Task: estimate the r2SCAN result for Al2SSe2 (Cm).
Answer: volume per atom 24.1 Å³/atom